Simulation summary

Na4ZnCdS4 (I222) / PBEsol / bulk modulus 30 GPa